Task: estimate the r2SCAN result for MgPtTe in F-43m.
Answer: shear modulus 29 GPa and Young's modulus 80 GPa

Task: estimate the r2SCAN+rVV10 result for KYMgCdSeS₃ in R3m.
Answer: shear modulus 22 GPa and Young's modulus 59 GPa

Q: What does r2SCAN+rVV10 give for Bi₃SbTe₂ in C2/c?
A: The magnetic moment is 0.00 μB per atom.

Q: What does r2SCAN give for a (112)-oriented surface of HfZrOs₂Ir₂Al₂ in P4̄m2?
A: The work function is 4.47 eV.

Q: What does r2SCAN give for Mo₃Au₂Si₆ in Immm?
A: The magnetic moment is 0.00 μB per atom.

Task: estimate the r2SCAN result for RbScZr₂O₂N₂ in R3m.
Answer: computed band gap 0.00 eV

Q: What does r2SCAN give for Sr5GdYAl(BNO2)(BO3)5 in P1?
A: The bulk modulus is 89 GPa.

Task: estimate the r2SCAN+rVV10 result for a (001)-oriented surface of KNa₃Ga₄Te₈ in Cc (remark: from the mean of two faces 0.4 eV apart).
Answer: semilocal electron affinity 3.81 eV and semilocal ionisation energy 5.19 eV